DFT results

- Ge2MoNbSi2 [F222], [100] axis strained uniaxially by -1.5%: r2SCAN maximum distance from Si to its first-shell neighbors 3.292 angstrom, average Poisson strain 0.384 %
- h-BN [P63/mmc], +1.2% biaxial strain in the (0001) plane: rVV10 lattice parameter a 2.549 angstrom, c 6.667 angstrom, volumetric mass density 2.196 g/cm3, mean distance to the closest neighbouring atom 1.472 angstrom, minimum first-shell coordination distance d_min of B 1.472 angstrom, maximum distance from B to its first-shell neighbors 1.472 angstrom; vs observed: unstrained BN (graphite-like, P63/mmc): density = 2.25 g/cm³ (crystal specific gravity); unstrained BN (hexagonal (B12), P63/mmc): a = 2.51, c = 6.7 Å